Crystal  Symmetry  Functional  Result
Ag7Zn3Ga2  Fmmm  DFT (r2SCAN)  electrons per atom (filled shells, Ag 4d) 9.8; band centre from the Fermi level (filled shells, Ag 4d) -5.29 eV; electrons per atom (filled shells, Zn 3d) 10; band centre from the Fermi level (filled shells, Zn 3d) -7.84 eV; electrons per atom (filled shells, Ga 4s) 1.5; band centre from the Fermi level (filled shells, Ga 4s) -6.56 eV
Fr2CrCl5·4H2O  C2/c  r²SCAN+U  electrons per atom (filled shells, Cr 3d) 4.1; band centre from the valence band top (filled shells, Cr 3d) -1.89 eV; electrons per atom (filled shells, O 2p) 5.0; band centre from the valence band top (filled shells, O 2p) -4.82 eV; electrons per atom (filled shells, H 1s) 0.4; band centre from the valence band top (filled shells, H 1s) -7.13 eV